| compound | symmetry | theory | bulk modulus [GPa] |
|---|---|---|---|
| CsAu₃Se₂ | C2/m | DFT (r2SCAN) | 13 |
| RbKCd2As2 | P-3m1 | DFT (PBEsol) | 28 |